Simulation summary

crystal	space group	theory	bulk modulus [GPa]
LaGaN	Cmcm	r2SCAN+rVV10	104